{"formula": "Pd4InGaAl4", "sg": "C2/m", "xc": "r²SCAN", "a [angstrom]": 12.79, "cell parameter along the b axis [angstrom]": 4.302, "unit cell dimension c [angstrom]": 7.497, "crystallographic density Dx [g cm⁻³]": 7.133, "mean nearest-neighbour distance [angstrom]": 2.519, "β angle of the conventional unit cell [degrees]": 125.8}
{"formula": "ordered Hf₀.₂₅Zr₀.₅Ti₀.₂₅O₂", "sg": "Cmmm", "xc": "GGA-PBEsol", "ΔEf [eV per atom]": -3.42}